DFT results

DFT-HSE06 predicts that a neutral Ge interstitial (Ge_{i}) in Ge2IrMgSr (I-4m2) (25 atoms per supercell) has a density of states within about 0.4 eV of the Fermi energy of 0.357 states/eV per atom.

DFT-PBEsol predicts that a neutral missing Pt atom (V_{Pt}) in Ni2PdPt (Cm) (36 atoms per supercell) (remark: doubtful: it relaxed to a cell whose proportions differ from the given one's by over 8%) has a density of states within about 0.4 eV of the Fermi energy of 1.523 states/eV per atom, a spin polarisation near the Fermi level of -53.79 %, a net μ_spin per cell of 18.43 μ_B and a largest atomic spin magnetic moment of 0.855 μ_B.

MS-PBEl gives a neutral Cu-on-Sc antisite (Cu_{Sc}) in AlCu4Sc (F-43m) (24 atoms per supercell) a density of states within about 0.4 eV of the Fermi energy of 0.368 states/eV per atom.

DFT-PBEsol gives a neutral As-on-Ge antisite (As_{Ge}) in As3Ge2SeY6 (P-1) (36 atoms per supercell) a density of states within about 0.4 eV of the Fermi energy of 0.322 states/eV per atom.

DFT-HSE06 predicts that As substituting for Ge (site 3 of 3) in ScMn6Ge6 (P6/mmm) (1 in 18) has a density of states within about 0.4 eV of the Fermi energy of 0.408 states/eV per atom, a spin polarisation near the Fermi level of -33.91 %, a net μ_spin per cell of 52.8 μ_B and a largest atomic spin magnetic moment of 3.361 μ_B.

BEEF-vdW gives Cu3GaGe4La2 (P-4m2) a density of states within about 0.4 eV of the Fermi energy of 0.285 states/eV per atom.

DFT-HSE06 predicts that a neutral Au-on-Zr antisite (Au_{Zr}) in AuGaSnZr (Pmmm) (32 atoms per supercell) has a density of states within about 0.4 eV of the Fermi energy of 0.352 states/eV per atom.

DFT (LDA) predicts that NTi2Zn (P63/mmc) has a density of states within about 0.4 eV of the Fermi energy of 0.559 states/eV per atom.

DFT-PBEsol predicts that Al11Sr3 (Immm) has a density of states within about 0.4 eV of the Fermi energy of 0.391 states/eV per atom.

DFT-HSE06 predicts that Ba substituting for Sr in SrPdSn3 (I4mm) (1 in 5) has a density of states within about 0.4 eV of the Fermi energy of 0.279 states/eV per atom.

DFT-r2SCAN gives Cu2In (Fd-3m) (remark: doubtful) a density of states within about 0.4 eV of the Fermi energy of 0.267 states/eV per atom.

rev-vdW-DF2 predicts that a neutral In-on-Co antisite (In_{Co}) in CoInSb (F-43m) (24 atoms per supercell) has a density of states within about 0.4 eV of the Fermi energy of 0.466 states/eV per atom.

mBEEF predicts that a neutral As vacancy (site 1 of 4) in Zr3TiAs4 (P3m1) (32-atom cell) has a density of states within about 0.4 eV of the Fermi energy of 0.467 states/eV per atom.

DFT-PBEsol gives a neutral Mn vacancy (9-fold site) in Mn12Ge5 (R32) (34-atom cell) (remark: doubtful) a density of states within about 0.4 eV of the Fermi energy of 0.971 states/eV per atom, a spin polarisation near the Fermi level of 9.23 %, a net μ_spin per cell of 31.04 μ_B and a largest atomic spin magnetic moment of 2.026 μ_B.

BEEF-vdW predicts that Gd on the vanadium site (Gd_{V}) in α-O4Sr2V (I4/mmm) (on 1 of 5 sublattice sites) has a density of states within about 0.4 eV of the Fermi energy of 0.239 states/eV per atom, a spin polarisation near the Fermi level of 76.99 %, a net μ_spin per cell of 9.836 μ_B and a largest atomic spin magnetic moment of 6.720 μ_B.

DFT-HSE06 predicts that Ag on the Zn site (Ag_{Zn}) (site 1 of 3) in Ca2PdSi3Zn4 (P-4m2) (on 1 of 12 sublattice sites) has a density of states within about 0.4 eV of the Fermi energy of 0.270 states/eV per atom.

DFT (LDA) predicts that Ag substituting for Pt (next to 1 Au, 10 Pt and 1 Sn) in Pt4AuSn (P21/m) (1 in 16) has a density of states within about 0.4 eV of the Fermi energy of 0.512 states/eV per atom.

r²SCAN+SOC predicts that Cu3FeHf4 (Pmmm) has a density of states within about 0.4 eV of the Fermi energy of 0.813 states/eV per atom.

DFT-r2SCAN gives BSb2Ti6 (P-62m) a density of states within about 0.4 eV of the Fermi energy of 0.575 states/eV per atom.

HSE12s predicts that a neutral Ni-on-Ti antisite (Ni_{Ti}) in GaNi2Ti (P4/mmm) (32 atoms per supercell) has a density of states within about 0.4 eV of the Fermi energy of 0.442 states/eV per atom.

r²SCAN+SOC predicts that a neutral Al-on-N antisite (Al_{N}) (site 2 of 2) in AlN3Zr4 (P63/mmc) (48 atoms per supercell) has a density of states within about 0.4 eV of the Fermi energy of 0.267 states/eV per atom.

DFT (LDA) gives C3OSc8Se3 (R-3m) a density of states within about 0.4 eV of the Fermi energy of 0.416 states/eV per atom.

DFT-PBEsol gives a neutral missing Zn atom (V_{Zn}) (site 3 of 3) in Ca2Ga3SiZn4 (P-4m2) (30 atoms per supercell) a density of states within about 0.4 eV of the Fermi energy of 0.309 states/eV per atom.

DFT-r2SCAN predicts that Nb4BC (Fdd2) has a density of states within about 0.4 eV of the Fermi energy of 0.593 states/eV per atom and a ΔH_mix relative to Nb2C (Pnnm) and Nb2B (Pnnm) of -6.964 meV atom⁻¹.